Calculated properties

formula & symmetry & case & functional & remark & result & experiment \\
\hline
trigonal SrCaNI & P-3m1 & - & MACE-MPA-0+D3(BJ) (machine-learned potential) & without LO-TO splitting & highest phonon wavenumber at q = 0 (without LO–TO splitting) 374 cm-1 & - \\
orthorhombic ScPb & Cmcm & - & r²SCAN & - & crystal density 8.319 g/cm3; avg. NN distance r_NN 2.981 angstrom; a 4.256 angstrom; lattice parameter b 11.11 angstrom; lattice constant c 4.257 angstrom; mean Pb-site bond distance (CN = 2) 2.998 angstrom & - \\
rhombohedral Sn₂TeS₃ & R-3m & - & B1WC & - & calculated bandgap 0.8 eV & - \\
orthorhombic Au₃Cu & Cmmm & - & MS-PBEl & - & calculated bandgap 0.0 eV & Au3Cu (ordered L1_2, Pm-3m): band gap 0 eV (metallic, no gap) \\
tetragonal BeCu₂I₄ & I-42m & - & GFN1-xTB (tight binding) & - & calculated minimum direct band gap 3.783 eV & - \\
CaPr2S3 & P-3m1 & on the lattice of CaLu2S3 & r²SCAN & - & net magnetic moment μ 0.8 μ_B/atom & - \\
CsCl-type FeSi & - & at 12 GPa & HSE06 & doubtful: the average over energy may be far from the value at the Fermi level itself, and can even change the other way & N(E) within ~0.2 eV of E_F 0.060 states/eV per atom & - \\
tetragonal B₂CSe & I-42d & - & HSEsol & - & calculated minimum direct band gap 1.496 eV & - \\
monoclinic AuAsO₄ & C2/c & - & r2SCAN+rVV10 & - & calculated minimum direct band gap 2.353 eV & - \\
trigonal Ga₃AlAsSb₃ & P3m1 & - & LDA & - & Debye temperature (elastic) 281.0 K & - \\
tetragonal Ba₂SbBr & P4/mmm & - & r²SCAN & - & N(E) within ~0.2 eV of E_F 0.052 states/eV per atom & - \\
orthorhombic In₅As₂PSO₂ & Pmm2 & - & r2SCAN+rVV10 & - & volume per atom 25 Å³/atom & - \\
tetragonal MnAu₇ & I4/mmm & fixed MnPt₇ cell & MACE-MPA-0 (machine-learned potential) & - & highest Γ-point phonon frequency of the simulation cell 213.8 cm-1 & - \\
merenskyite (PdTe₂) & - & ε_[11-20] = -1%, uniaxial & LDA+SOC & - & calculated bandgap 0.0 eV & unstrained PdTe2 (C6, P-3m1): band gap 0 eV (a metal, no gap) \\
orthorhombic In₂Al₂NSb₃ & Pmm2 & - & r²SCAN & - & volume per atom 26 Å³/atom & - \\
trigonal NaLaSe₂ & P-3m1 & - & WC & - & formation energy -1.7 eV/atom & - \\